DFT results

triclinic ordered Sb2Se2.625S0.375 (P-1, #2) by r²SCAN+rVV10 => energy separation between the two highest valence bands 0.02 eV
ErFe4Ge2 (P42/mnm) by r2SCAN => ħω_p 3.35 eV, v_F,rms 3.63 ×10⁵ m/s, figure of merit ρ_0λ 18.9 ×10⁻¹⁶ Ω m², lowest free-carrier plasma energy 3.10 eV, max. plasma freq. 3.81 eV, electrical resistivity times electron mean free path (ρ·λ) for transport along the best axis 16.0 ×10⁻¹⁶ Ω m²
hexagonal LaNiSb (P6_3mc, #186) by r2SCAN => rigidity modulus 34.4 GPa, elastic modulus 91.1 GPa, Poisson's ratio 0.32, ρ 7.42 g/cm^3, incompressibility K 84.4 GPa, elastic anisotropy index Aᵁ 0.40
TiV2W (F-43m) by r2SCAN => Ti–V nearest-neighbor distance 2.69 Å, Ti–W nearest-neighbor distance 2.69 Å, V–V nearest-neighbor distance 2.69 Å
orthorhombic CuClF (Pmmn, #59) by r²SCAN+rVV10 => electron effective mass m* (in-plane) 16 m_0, electron DOS mass m_de 11 m_0, effective density of states in the conduction band at 300 K 8.8e+20 per cm³, gap to the next-higher conduction band in the same spin channel 0.01 eV, m_h* 14 m_0, intralayer hole effective mass 14 m_0
trigonal Co2Al2Ge (P-3m1, #164) by r2SCAN => mean imaginary part of the interband dielectric function from 800 to 2500 nm 17
monoclinic CaSn(PO4)2 (C2/m, #12) by r²SCAN+SOC => spin splitting ΔE_VB 0.00 meV, valence-band spin-splitting coefficient α 0.00 eV Å, SOC-induced conduction-band spin splitting 0.00 meV, spin-splitting parameter α of the conduction band 0.00 eV Å
monoclinic CsKMgBr4 (P2_1/m, #11) by r²SCAN+rVV10 => energy above the hull (EAH) 45 meV/atom, cohesive energy (E_coh) 3.23 eV atom⁻¹, ρ 3.42 g/cm^3